DFT results

crystal & space group & functional & result \\
\hline
rhombohedral NpRu$_2$Zn & R$\bar{3}$m & PBE & formation energy 0.04 eV atom⁻¹ \\
monoclinic Li$_2$MgSiO$_4$ & P2/c & r²SCAN & D$_{calc}$ 3.32 g/cm3; energy relative to competing phases 114 meV per atom; cohesive energy (E$_{coh}$) 5.32 eV atom⁻¹ \\
orthorhombic Ag$_2$TeI$_6$ & Fdd2 & r²SCAN & D$_{calc}$ 5.13 g/cm3; energy relative to competing phases 19 meV per atom; cohesive energy (E$_{coh}$) 1.92 eV atom⁻¹ \\
rhombohedral SrEuSe$_2$ & R$\bar{3}$m & r2SCAN+rVV10 & formation energy -2.36 eV atom⁻¹ \\
orthorhombic SrP$_2$N$_4$ & Ima2 & r²SCAN & net magnetization 0.00 μ_B/atom \\
Li7Fe2N3 & P6/mmm & r²SCAN & calculated band gap E$_g$ 0.00 eV \\
rhombohedral BiSnI$_2$ & R$\bar{3}$m & r²SCAN & ε$_{elec}$ from r2SCAN 10.07 \\
SrHfV2O8 & C2/m & r²SCAN & atomic volume 15.3 Å3/atom \\